1. KAuBr3 (No. 12): vdW-DF3-opt2 (remark: doubtful: it includes the strain energy of another functional's geometry) formation energy from the elements -1.04 eV/atom
2. θ-Al2Cu (I4/mcm), Ir substituting for Cu, 12.5% Ir: HSE06 electronic DOS in a window of about ±0.4 eV centered on the Fermi energy 0.293 states/eV per atom
3. Sc4TiAs5 (I4/m): PBEsol (remark: without LO-TO splitting) maximum zone-center phonon frequency (no LO-TO splitting) 274 cm⁻¹
4. LaRhGa5 (No. 123), neutral boron interstitial, 28-atom cell: r2SCAN electronic DOS in a window of about ±0.4 eV centered on the Fermi energy 0.339 states/eV per atom
5. Ag6SnSb (No. 123), cadmium-on-tin substitution, 1 in 4: AM05 (remark: doubtful: it includes the strain energy of another functional's geometry) substitution energy E_sub 0.05 eV
6. yttrium tetraboride (No. 127), oxygen-on-boron substitution (site 1 of 3), 1 in 32: MACE-MPA-0 (machine-learned potential) substitution energy E_sub 0.43 eV
7. MnBiSe2Br (0 0 1) surface (No. 62), 12.7 Å film: r2SCAN+rVV10 (remark: not the ground state) net magnetization 1.00 μ_B/atom
8. Mg5Ni (1 1 0) surface (No. 123), 6.6 Å film: r2SCAN+rVV10 workfunction 3.79 eV
9. thoreaulite (Ta2SnO6), iron-on-tantalum substitution, 1 in 8: PBEsol calculated largest eigenvalue gap in the neighborhood of the Fermi level 0.260 eV, calculated energy of the lowest unoccupied state relative to the highest occupied state 0.112 eV
10. RhCo2Ni (P4mm), (110) surface, 5.4 Å film: rMS-RPBEl workfunction 4.49 eV
11. Cu2Ti3CrS8 (No. 166), antimony-on-sulfur substitution (next to 1 Cu and 3 Ti), 1 in 16: r2SCAN+rVV10 (remark: not the ground state) substitution energy E_sub 2.89 eV
12. CoTeI (No. 11): HSE06 (remark: doubtful) electron band mass 0.48 m_e
13. RbAgO2 (1 0 0) surface (No. 15), 13.1 Å film: vdW-DF-C09 (remark: doubtful: it includes the strain energy of another functional's geometry) surface energy γ 0.59 J/m2
14. ordered ZrSn0.5Si0.5Te (No. 115): r2SCAN a-axis lattice constant 3.938 Å, lattice constant c 8.836 Å
15. Sr5Ga2Bi (No. 140), tin-on-gallium substitution (site 2 of 2), 25% Sn: LDA electronic DOS in a window of about ±0.4 eV centered on the Fermi energy 0.731 states/eV per atom
16. ZnAl2SnO6 (No. 146), neutral zinc-on-aluminum antisite (site 2 of 2), 40-atom cell: r2SCAN average outward displacement of the defect's nearest neighbors 0.111 Å, displacement d_max of the most displaced host atom 0.128 Å
17. Sr3InO (Pmma), neutral In vacancy, 30-atom cell: r2SCAN+D3(BJ) electronic DOS in a window of about ±0.4 eV centered on the Fermi energy 0.527 states/eV per atom
18. PdAsS (P213), (001) surface, 5.9 Å film: r2SCAN average nearest-neighbor distance ⟨dNN⟩ 2.298 Å, slab thickness d between the centres of the outermost atoms 4.275 Å, minimum interatomic distance 2.224 Å
19. InGaAl5P7 (No. 160), neutral phosphorus vacancy (site 5 of 7), 42-atom cell: r2SCAN average outward displacement of the defect's nearest neighbors -0.165 Å, displacement d_max of the most displaced host atom 0.506 Å
20. Hf2VTa2C5 (No. 8): HSE06 calculated bandgap energy 0.00 eV
21. MgY3Ir2 (P4/mmm), (110) surface, 9.8 Å film: r2SCAN electronic DOS in a window of about ±0.2 eV centered on the Fermi energy 0.675 states/eV per atom
22. NiIn2GeO6 (R3): HSE06 calculated largest eigenvalue gap in the neighborhood of the Fermi level 3.212 eV, calculated energy of the lowest unoccupied state relative to the highest occupied state 3.212 eV, maximum site-projected spin moment 1.746 Bohr magnetons
23. Ta4VMo (1 0 1) surface (No. 123), 12.1 Å film: mBEEF workfunction 3.73 eV
24. Ge3Se4 (C2/m), (110) surface, 3.6 Å film: HSE06 (remark: doubtful) electronic DOS in a window of about ±0.2 eV centered on the Fermi energy 0.343 states/eV per atom